- ZnBe2S3 (Fdd2): r2SCAN calculated smallest direct gap 3.55 eV
- hexagonal Mg(0001)/cubic SiC2N4(100) interface, fit 3: r2SCAN+rVV10 with HSE06 band edges (remark: this method failed a lab check: a barrier's change between two metals on one substrate) n-type Schottky barrier 2.51 eV, p-type Schottky barrier 3.06 eV